Simulation summary

LDA predicts that hafnium tantalum carbide (Hf₂TaC₃) in No. 12 (remark: doubtful: it includes the strain energy of another functional's geometry) has a relative energy taking the C2/m atomic ordering with 50% unlike-species pairs as zero of -1.302 meV/atom.

PW91 predicts that Mg2ZnO3 in C2/m (remark: doubtful: it includes the strain energy of another functional's geometry) has a relative energy taking the C2/m atomic ordering with 50% unlike-species pairs as zero of 4.161 meV/atom.

r²SCAN gives tantalum niobium carbide (Ta₂Nb₄C₃) in No. 12 (39% unlike-species pairs, C2/m ordering) (remark: doubtful: it includes the strain energy of another functional's geometry) a relative energy taking the C2/m atomic ordering with 50% unlike-species pairs as zero of 0.677 meV/atom.

PET-OMat-S (machine-learned potential) predicts that Zr3CN2 in C2/m (C2/m order with 56% unlike pairs) has a relative energy taking the C2/m atomic ordering with 50% unlike-species pairs as zero of -0.062 meV/atom.

PET-OMAD-S+D3(BJ) (machine-learned potential) gives YSc2N3 in P-3m1 a relative energy taking the C2/m atomic ordering with 50% unlike-species pairs as zero of -12.92 meV/atom.

rev-vdW-DF2 gives titanium niobium nitride (Ti₂NbN₃) in No. 12 (remark: doubtful: it includes the strain energy of another functional's geometry) a relative energy taking the C2/m atomic ordering with 50% unlike-species pairs as zero of -6.059 meV/atom.

GGA-PBEsol gives tungsten molybdenum nitride (WMo₂N₃) in No. 12 (33% unlike-species pairs, C2/m ordering) (remark: doubtful: it includes the strain energy of another functional's geometry) a relative energy taking the C2/m atomic ordering with 50% unlike-species pairs as zero of 1.035 meV/atom.

MACE-MPA-0 (machine-learned potential) gives scandium indium nitride (Sc₂InN₃) in No. 12 (44% unlike-species pairs, C2/m ordering) a relative energy taking the C2/m atomic ordering with 50% unlike-species pairs as zero of -2.936 meV/atom.